Calculated properties

cubic scandium trialuminide (Al3Sc) (space group No. 221), Co_Al at the (111) APB, with a shift of 1/2[1-10] by r²SCAN (remark: not checked against measurements) → E_seg at the site nearest the fault plane, negative for binding 0.153 eV, segregation energy at the lowest-energy site near the fault (negative = bound) -0.070 eV, Δγ per 1% of sites (dilute random solution estimate) 6.2 mJ/m²
hexagonal ruthenium metal (Ru) (space group No. 194), C interstitial at the (10-11) coherent twin boundary by PBEsol on r2SCAN geometries (remark: not checked against measurements) → minimum segregation energy over the fault sites (E_seg < 0 when bound) -0.420 eV
Sn in place of one Co atom 0.1 Å below the Co/Si-terminated CoSi(100) surface, Sn relaxes off the site by BEEF-vdW on rescaled rev-vdW-DF2 geometries (remark: the same calculation in rev-vdW-DF2 missed its lab check on pure metals; metastable, as the impurity lies lower away from the site) → segregation energy E_seg with respect to the same type of site at a depth of 4.3 Å (negative if this site is favoured) -4.50 eV
Cu (space group Fm-3m), Ti on Cu's site at the coherent twin boundary on (111) by r²SCAN (remark: not checked against measurements) → E_seg at the site nearest the fault plane, negative for binding 0.031 eV, segregation energy at the lowest-energy site near the fault (negative = bound) -0.011 eV